Crystal & Space group & System & Theory & Remark & Result \\
\hline
wurtzite cadmium(II) telluride & - & (101̄0) slab, outermost layer CdTe, subsurface CdTe & r2SCAN+rVV10 & - & displacement of surface cadmium atoms away from the middle of the slab -0.71 Å; displacement of surface tellurium atoms away from the middle of the slab 0.25 Å \\
orthorhombic Fe₅Ga₃ & Cmmm & (110) slab, outermost layer half a layer of FeGa, subsurface FeGa and 2 Fe & DFT-r2SCAN & - & displacement of surface gallium atoms away from the middle of the slab -0.02 Å; displacement of surface iron atoms away from the middle of the slab -0.26 Å \\
tetragonal Pr₅Tl₃ & I4/mcm & (101) slab, outermost layer Pr, subsurface Tl & DFT-r2SCAN & - & displacement of surface praseodymium atoms away from the middle of the slab -0.44 Å \\
tetragonal Al₂GeS & I4̄2d & (101) slab, outermost layer half a layer of Al, subsurface S, Al and Ge & DFT-r2SCAN & - & displacement of surface aluminum atoms away from the middle of the slab -0.60 Å \\
tetragonal ErMn₄Al₈ & I4/mmm & (110) slab, outermost layer half a layer of Mn, subsurface 2 Al & DFT-r2SCAN & - & displacement of surface manganese atoms away from the middle of the slab 0.11 Å \\
monoclinic hafnium(IV) selenite (Hf(SeO₃)₂) & P2₁/c & (102̄) slab, outermost layer half a layer of HfSe₂, subsurface O & DFT-r2SCAN & - & displacement of surface hafnium atoms away from the middle of the slab -1.20 Å \\
orthorhombic NbPdSi & Pnma & (001) slab, outermost layer Pd, subsurface Si & DFT-r2SCAN & - & displacement of surface palladium atoms away from the middle of the slab -0.12 Å \\
YAuAl & Pnma & (001) surface, ending in Y over Au & DFT-r2SCAN & - & displacement of surface yttrium atoms away from the middle of the slab -0.18 Å \\
alpha-terbium pyrosilicate & - & (010) slab, outermost layer O (out of 3 O), subsurface O, 2 O (out of 3 O) and Si & DFT-r2SCAN & - & displacement of surface oxygen atoms away from the middle of the slab -0.72 Å \\
monoclinic BaSn(AsO₄)₂ & C2/m & (100) slab, outermost layer O, subsurface O & DFT-r2SCAN & - & displacement of surface oxygen atoms away from the middle of the slab 0.27 Å \\
ScPdGa2 & Cmcm & (001) surface, ending in Ga over ScPd & DFT-r2SCAN & - & displacement of surface gallium atoms away from the middle of the slab -0.24 Å \\
LaNb3O9 & P21/m & (10-1) surface, ending in La over 2 O & DFT-r2SCAN & - & displacement of surface lanthanum atoms away from the middle of the slab -0.21 Å \\
hexagonal Ba₅Bi₃ & P6₃/mcm & (101̄1) slab, outermost layer half a layer of Ba, subsurface Bi, Ba, BaBi, Ba, Bi, 2 Ba and Bi & r2SCAN+rVV10 & - & displacement of surface barium atoms away from the middle of the slab -0.49 Å \\
rhombohedral FeAlF₆ & R3̄ & (101̄4) slab, outermost layer F, subsurface F and FeAlF₂ & r2SCAN+U & - & displacement of surface fluorine atoms away from the middle of the slab 0.33 Å \\
hcp elemental cadmium & - & (101̄1) slab, outermost layer Cd, subsurface Cd & DFT-r2SCAN & - & displacement of surface cadmium atoms away from the middle of the slab 0.10 Å \\
LaPtAl & Pnma & (101) surface, ending in La over Pt & DFT-r2SCAN & - & displacement of surface lanthanum atoms away from the middle of the slab -0.09 Å \\
tetragonal Li₄TaO₅ & I4/m & (110) slab, outermost layer Li, subsurface O & DFT-r2SCAN & - & displacement of surface lithium atoms away from the middle of the slab -0.04 Å \\
cubic Cu₃Sn & Pm3̄m & (110) slab, outermost layer half a layer of CuSn, subsurface 2 Cu & DFT-r2SCAN & - & displacement of surface copper atoms away from the middle of the slab -0.23 Å; displacement of surface tin atoms away from the middle of the slab 0.04 Å \\
orthorhombic ZrMoSi & Pnma & (101) slab, outermost layer ZrSi, subsurface Zr & DFT-r2SCAN & - & displacement of surface zirconium atoms away from the middle of the slab -0.15 Å; displacement of surface silicon atoms away from the middle of the slab -0.01 Å \\
tetragonal gadolinium orthovanadate (GdVO₄) & I4₁/amd & (110) slab, outermost layer 2 O, subsurface GdV & DFT-r2SCAN & - & displacement of surface oxygen atoms away from the middle of the slab 0.03 Å \\
orthorhombic LiSrSb & Pnma & (100) slab, outermost layer half a layer of Sr, subsurface Li, Sb, Sb, Li, 2 Sr and Li & r2SCAN+rVV10 & The ionisation energy lies outside the usual range, so it may be wrong & displacement of surface strontium atoms away from the middle of the slab -0.30 Å \\
BaSrSi & Pnma & (001) surface, ending in Ba over Si & DFT-r2SCAN & - & displacement of surface barium atoms away from the middle of the slab 0.05 Å \\
orthorhombic Ca₂RhCuIn & Imm2 & (010) slab, outermost layer Ca, subsurface RhCuIn & DFT-r2SCAN & - & displacement of surface calcium atoms away from the middle of the slab -0.15 Å \\
trigonal SrIr₂P₂ & P3₂21 & (0001) slab, outermost layer half a layer of Ir, subsurface P & DFT-r2SCAN & - & displacement of surface iridium atoms away from the middle of the slab -0.47 Å \\
monoclinic Ba₈Ni₆N₇ & C2/c & (111̄) slab, outermost layer half a layer of Ba, subsurface BaNi and N & DFT-r2SCAN & - & displacement of surface barium atoms away from the middle of the slab 0.17 Å \\
CsCl-type CaPd & - & (111) slab, outermost layer half a layer of Pd, subsurface Ca & DFT-r2SCAN & - & displacement of surface palladium atoms away from the middle of the slab -0.54 Å \\
orthorhombic Mg₃Sn₂O₇ & Cmc2₁ & (100) slab, outermost layer O, subsurface Mg & DFT-r2SCAN & - & displacement of surface oxygen atoms away from the middle of the slab -0.07 Å \\
trigonal SrZnNiF₆ & P3̄1c & (101̄0) slab, outermost layer 4 F, subsurface ZnNi & r2SCAN+U & - & displacement of surface fluorine atoms away from the middle of the slab 0.02 Å \\
orthorhombic Bi₆Cr₂O₁₅ & Ccc2 & (100) slab, outermost layer half a layer of O, subsurface O & DFT-r2SCAN & - & displacement of surface oxygen atoms away from the middle of the slab -2.12 Å \\
Gd2HfO5 & Cmcm & (100) surface, ending in Gd2HfO5 over Gd2HfO5 & DFT-r2SCAN & - & displacement of surface gadolinium atoms away from the middle of the slab 0.01 Å; displacement of surface hafnium atoms away from the middle of the slab -0.25 Å \\
CaGe(PO4)2 & C2/m & (11-2) surface, ending in O over O & DFT-r2SCAN & - & displacement of surface oxygen atoms away from the middle of the slab -0.18 Å \\
tetragonal ytterbium vanadate (YbVO₄) & I4₁/amd & (100) slab, outermost layer O, subsurface YbVO₂ & DFT-r2SCAN & - & displacement of surface oxygen atoms away from the middle of the slab -0.06 Å \\